Task: estimate the G₀W₀@r²SCAN result for wolframite InTaO4 (P2/c) (start: r²SCAN).
Answer: smallest direct energy gap from single-shot GW with r²SCAN orbitals and eigenvalues 5.97 eV and minimum direct gap minus fundamental gap from G0W0 on top of r2SCAN 0.20 eV

Task: estimate the the Boltzmann equation for a metal (on r²SCAN's electron-phonon coupling, with PBEsol's spin-orbit correction) result for TaTe3 (Cmcm, No. 63).
Answer: conduction-electron mean free path at 300 K calculated with r2SCAN plus any correction for spin-orbit interaction 4.8 nm, phonon-limited electrical resistivity at 300 K (r2SCAN, including any spin-orbit correction) 65.18 μΩ·cm, r2SCAN resistivity of a square wire of width 8 nm at 300 K, including any spin-orbit correction 39.2 μΩ·cm, electron momentum relaxation time at 300 K (Drude model) 9.2 fs, resistivity along the most resistive direction divided by that along the least resistive (r²SCAN, any spin-orbit correction included) 15.39 and phonon-limited resistivity at 300 K along the most conductive direction (r2SCAN, with any spin-orbit correction) 30.75 μΩ·cm

Task: estimate the DFT (r2SCAN) result for MgCdS2 (P-4m2).
Answer: shear modulus μ 19 GPa and Young's modulus 51 GPa

Q: What does r²SCAN+rVV10 give for MgBi2 (C2/m, No. 12)?
A: The plasma frequency ωp along a is 4.93 eV, the ωp,b is 8.00 eV, the ωp (E ∥ c) is 3.58 eV and the largest plasma energy ħω_p along any direction is 8.00 eV.

Q: What does optB86b-vdW give for K2Mg(CO3)2 (R-3m, No. 166)?
A: The V/N is 12 Å³/atom.

Task: estimate the r²SCAN+rVV10 result for the (112) surface of Si2BP (I-42d).
Answer: surface energy σ 1.8 J m⁻²

Task: estimate the DFT (r2SCAN) result for a (130)-oriented surface of Ti3SiO (Cmcm, No. 63).
Answer: workfunction 3.9 eV

Q: What does DFT (r2SCAN) give for Ta5Mo (P4/mmm)?
A: The bulk modulus is 213 GPa.